{"compound": "KSnP", "space_group": "P6₃mc, hexagonal", "system": "cell parameters taken from KSnAs", "method": "PET-OMAD-S+D3(BJ) (machine-learned potential)", "c44 [GPa]": 18.46, "Poisson's ratio (Hill)": 0.222, "polycrystalline longitudinal sound velocity [km/s]": 3.623, "polycrystalline shear wave velocity [km/s]": 2.166, "ΘD (elastic) [K]": 232.3}